[DFT-LDA] Ni2Cu13 (P-1), neutral Cu-on-Ni antisite, 30-atom cell, Cu-rich (remark: doubtful: it includes the strain energy of another functional's geometry): formation energy = 0.07 eV
[HSE06 hybrid DFT] Zr4AuGa (P4/mcc), neutral zirconium vacancy defect, 24-atom cell, chemical potentials of the pure elements (remark: doubtful: it includes the strain energy of another functional's geometry): formation energy = 2.92 eV
[r²SCAN+D3(BJ)-ATM] Rb2KRhCl6 (P-3m1), neutral chlorine vacancy defect, 30-atom cell, chemical potentials of the pure elements (remark: doubtful: it includes the strain energy of another functional's geometry): formation energy = 2.56 eV
[DFT-LDA] Zr2MoGe6 (C222), neutral antisite molybdenum on the zirconium sublattice, 36-atom cell, chemical potentials of the pure elements (remark: doubtful: it includes the strain energy of another functional's geometry): formation energy = 1.79 eV
[r²SCAN+D3(BJ)-ATM+SOC] Mg3Y3PdCuGa (P3), neutral N interstitial, 27-atom cell, from the pure elements (remark: doubtful: it includes the strain energy of another functional's geometry): formation energy = -2.16 eV
[r2SCAN meta-GGA] Na3HgF6 (R3), neutral sodium vacancy defect (site 1 of 3), 30-atom cell, chemical potentials of the pure elements (remark: doubtful): formation energy = 6.18 eV
[DFT-LDA] Cd3HgTe4 (P3m1), neutral cadmium vacancy defect (site 2 of 3), 32-atom cell, chemical potentials of the pure elements (remark: doubtful: it includes the strain energy of another functional's geometry): formation energy = 2.50 eV
[DFT (PBEsol)] Ba2Au3Zn4Sn (P-4m2), neutral C interstitial, 30-atom cell, from the pure elements (remark: doubtful: it relaxed to a cell whose proportions differ from the given one's by over 8%): formation energy = 2.69 eV
[HSE06 hybrid DFT] Zr2Ta2WC5 (Cm), neutral carbon vacancy defect (site 3 of 5), 30-atom cell, chemical potentials of the pure elements (remark: doubtful: it includes the strain energy of another functional's geometry): formation energy = 0.85 eV
[r2SCAN meta-GGA] Ca2MgAg3Al4 (P-4m2), neutral antisite aluminum on the calcium sublattice, 30-atom cell, chemical potentials of the pure elements (remark: doubtful: it includes the strain energy of another functional's geometry): formation energy = 1.32 eV
[r2SCAN meta-GGA] YNi2GeP (I4mm), neutral antisite yttrium on the nickel sublattice, 25-atom cell, chemical potentials of the pure elements: formation energy = 2.66 eV
[HSE06 hybrid DFT] TaW5Mo6 (Immm), neutral antisite tungsten on the molybdenum sublattice (next to 2 Ta and 6 W), 24-atom cell, chemical potentials of the pure elements (remark: doubtful: it includes the strain energy of another functional's geometry): formation energy = 0.08 eV
[r2SCAN meta-GGA] Y5C (R-3m), neutral interstitial carbon, supercell size: 24 atoms, chemical potential limit: Y-rich: formation energy = 0.23 eV
[r2SCAN meta-GGA] RhPt12In3 (P4/mmm), neutral antisite rhodium on the indium sublattice (site 2 of 2), 32-atom cell, chemical potentials of the pure elements: formation energy = 1.67 eV
[MACE-MPA-0 (machine-learned potential)] Bi3TaO7 (C2221), neutral tantalum vacancy defect, 44-atom cell, chemical potentials of the pure elements: formation energy = 13.01 eV
[r2SCAN meta-GGA] Hf3ZrS2Se6, neutral selenium vacancy defect (site 6 of 6) in a sheet, 36-atom cell, chemical potentials of the pure elements (remark: doubtful): formation energy = 3.53 eV
[DFT (PBEsol)] RbTaP2O8 (C2/m), neutral phosphorus vacancy defect, 36-atom cell, chemical potentials of the pure elements (remark: doubtful): formation energy = 11.81 eV
[DFT (PBEsol)] Mg2Pd (I41/amd), neutral magnesium vacancy defect (6-fold site), supercell size: 48 atoms, chemical potential limit: Mg-rich: formation energy = 1.71 eV
[DFT-LDA] Co3GaAl3 (R-3m), neutral antisite aluminum on the gallium sublattice, 28-atom cell, chemical potentials of the pure elements (remark: doubtful: it includes the strain energy of another functional's geometry): formation energy = -0.36 eV
[HSE06 hybrid DFT] Hf3ZrC4 (Pm-3m), neutral carbon vacancy defect (next to 4 Hf and 2 Zr), 32-atom cell, chemical potentials of the pure elements (remark: doubtful: it includes the strain energy of another functional's geometry): formation energy = 1.19 eV
[r²SCAN+rVV10] LaNi6Si4 (P-6m2), neutral silicon vacancy defect (9-fold site), 33-atom cell, chemical potentials of the pure elements: formation energy = 3.49 eV
[DFT-LDA] In12GaSn3 (P4/mmm), neutral interstitial gallium, 32-atom cell, chemical potentials of the pure elements (remark: doubtful: it includes the strain energy of another functional's geometry): formation energy = 0.11 eV
[r2SCAN meta-GGA] TiHf4NbC6 (P3m1), neutral C interstitial, 48-atom cell, from the pure elements: formation energy = 3.14 eV
[DFT (PBEsol)] Si7C4Ge3 (R3), neutral C vacancy (site 2 of 2), 42-atom cell, from the pure elements: formation energy = 1.43 eV
[WC] InGa2AlAs4 (I-4), neutral indium vacancy defect, 40-atom cell, chemical potentials of the pure elements (remark: doubtful: it includes the strain energy of another functional's geometry): formation energy = 3.35 eV
[HSE06+D3(BJ)] TiMo3S6Se2 (Pmm2), neutral antisite molybdenum on the titanium sublattice, 48-atom cell, chemical potentials of the pure elements (remark: doubtful: it includes the strain energy of another functional's geometry): formation energy = 0.74 eV
[r²SCAN+SOC] MgSc4Ir2Cu (R-3m), neutral antisite copper on the iridium sublattice, 32-atom cell, chemical potentials of the pure elements (remark: doubtful: it includes the strain energy of another functional's geometry): formation energy = 1.95 eV
[DFT (PBEsol)] Mg9In4 (I4/m), neutral antisite magnesium on the indium sublattice, supercell size: 39 atoms, chemical potential limit: Mg-rich: formation energy = 0.01 eV
[SG4] In4GaBAs6 (P1), neutral indium vacancy defect (site 2 of 4), 36-atom cell, chemical potentials of the pure elements (remark: doubtful: it includes the strain energy of another functional's geometry): formation energy = 2.55 eV
[DFT (PBEsol)] NbMoO4 (I-4m2), neutral antisite molybdenum on the niobium sublattice, 30-atom cell, chemical potentials of the pure elements: formation energy = 2.27 eV
[HSE06 hybrid DFT] Ca3Pd4Al4 (I-42m), neutral Pd vacancy, 33-atom cell, from the pure elements (remark: doubtful: it includes the strain energy of another functional's geometry): formation energy = 2.23 eV
[TPSS] Ti4N3 (Cmmm), neutral interstitial titanium, supercell size: 28 atoms, chemical potential limit: N-rich (remark: doubtful: it includes the strain energy of another functional's geometry): formation energy = 10.22 eV